Computed values

hexagonal Ba5Ga5Sb in P-6m2 by r²SCAN => calculated band-gap energy (incl. SOC) 0.00 eV
trigonal ordered Hf0.5Ti1.5BiAs in P3m1 by r²SCAN => calculated band-gap energy (incl. SOC) 0.00 eV
tetragonal Y2CuAuAl6 in P4mm by r²SCAN => calculated band-gap energy (incl. SOC) 0.00 eV
tetragonal CaRuPtGe2 in I-4m2 by r²SCAN => calculated band-gap energy (incl. SOC) 0.00 eV